Within GGA-PBEsol, a (110) thin film of WRu2Si (approximately 8 Å thick, indexed in the ordered unit cell, with Ni on the outermost Ru sites) is found to have a calculated bandgap energy of 0.00 eV.
Within HISS, Ti2NiPtGe2 (space group P-4m2) is found to have a calculated bandgap energy of 0.58 eV.
gallium antimonide (space group I-4m2) was studied in HSE06 hybrid DFT, where its calculated bandgap energy equals 0.00 eV. In experiments on GaSb (sphalerite, F-43m), the band gap is 0.7 eV.
Within r2SCAN+SOC, the (110) surface of Ba5Ga (space group P4/mmm) (5.8 Å film) is found to have a calculated bandgap energy of 0.00 eV.
Within HSE12s, the (10-10) surface of ScPt3Al2 (space group P63/mmc) (7.4 Å film) is found to have a calculated bandgap energy of 0.00 eV.
MgAgBi (space group P4/nmm) was studied in HSE06 hybrid DFT, where its calculated bandgap energy equals 0.00 eV.
In3Ga3N5As (space group Cm) was studied in WC, where its calculated bandgap energy equals 0.00 eV.
Within r2SCAN meta-GGA, the (10-10) surface of C14 Laves phase GdOs2 (film 9.1 angstroms in thickness) (remark: doubtful) is found to have a calculated bandgap energy of 0.00 eV.
Within HSE06 hybrid DFT, the (100) surface of V10Mn (space group C2/m) (film 13.7 angstroms in thickness) is found to have a calculated bandgap energy of 0.00 eV.
SrPb3Ti2O8 (space group Amm2) was studied in GGA-PBEsol, where its calculated bandgap energy equals 1.22 eV.
Within HSE06 hybrid DFT, the (11-20) surface of KCuSe (space group P6_3/mmc) (film 8.2 angstroms in thickness) is found to have a calculated bandgap energy of 2.41 eV.
Within HSE06 hybrid DFT, the (10-10) surface of ordered PbSnSe0.5Te1.5 (space group R-3m) (film 3.8 angstroms in thickness) (remark: doubtful: the gap is so narrow that the bands may be crossed or inverted) is found to have a calculated bandgap energy of 0.11 eV.